{"formula": "NbMoCN", "sg": "P3m1, no. 156", "xc": "PBEsol", "average DOS within approximately ±0.2 eV of the Fermi level [states/eV per atom]": 0.190, "mean carrier speed at the Fermi energy [10⁵ m/s]": 3.589}
{"formula": "TaVP2", "sg": "Imm2", "xc": "rVV10", "remark": "doubtful", "average DOS within approximately ±0.2 eV of the Fermi level [states/eV per atom]": 0.241}
{"formula": "FeCl2", "sg": "P4_2/mnm, no. 136", "xc": "PBE", "remark": "not the ground state; doubtful", "average DOS within approximately ±0.2 eV of the Fermi level [states/eV per atom]": 1.297}
{"formula": "Ni4GeSn", "sg": "P-6m2, no. 187", "case": "pressure: 7.5 GPa", "xc": "r2SCAN+rVV10", "average DOS within approximately ±0.2 eV of the Fermi level [states/eV per atom]": 0.564}
{"formula": "FeWS3Se", "sg": "P3m1", "case": "at 1.5 GPa", "xc": "LDA", "average DOS within approximately ±0.2 eV of the Fermi level [states/eV per atom]": 0.545, "DOS spin polarization near E_F [%]": -38.10, "maximum local spin moment [Bohr magnetons]": 1.422}
{"formula": "WMoP2Br2", "sg": "P-6m2, no. 187", "case": "pressure: 1 GPa", "xc": "LDA", "average DOS within approximately ±0.2 eV of the Fermi level [states/eV per atom]": 0.936}
{"formula": "NbS2", "case": "nanosheet", "xc": "PBEsol", "average DOS within approximately ±0.2 eV of the Fermi level [states/eV per atom]": 0.839, "mean in-plane stiffness (2D Young's modulus) [N/m]": 94.35}
{"formula": "MoVS2Se2", "sg": "P-6m2", "xc": "PBE+D3(BJ)", "average DOS within approximately ±0.2 eV of the Fermi level [states/eV per atom]": 0.426, "DOS spin polarization near E_F [%]": -44.59, "maximum local spin moment [Bohr magnetons]": 0.631}
{"formula": "Ge2C3", "sg": "R3m", "case": "at 4 GPa", "xc": "rVV10", "average DOS within approximately ±0.2 eV of the Fermi level [states/eV per atom]": 0.157}
{"formula": "CaCuP", "sg": "P6_3/mmc, no. 194", "case": "(0001) biaxial strain, ε = -0.5%", "xc": "PBEsol", "average DOS within approximately ±0.2 eV of the Fermi level [states/eV per atom]": 0.177, "strain energy [meV atom⁻¹]": 0.793}
{"formula": "Hf2Nb2CN3", "sg": "Pm, no. 6", "xc": "PBEsol", "average DOS within approximately ±0.2 eV of the Fermi level [states/eV per atom]": 0.314}
{"formula": "FeS", "sg": "P63/mmc", "xc": "r2SCAN+rVV10", "average DOS within approximately ±0.2 eV of the Fermi level [states/eV per atom]": 0.777, "mean carrier speed at the Fermi energy [10⁵ m/s]": 2.936}